First-principles data

Crystal	Symmetry	Theory	Remark	Highest-frequency Γ mode without LO–TO splitting [1/cm]
orthorhombic CrInF5	Immm	MACE-MPA-0 (machine-learned potential)	without LO-TO splitting	615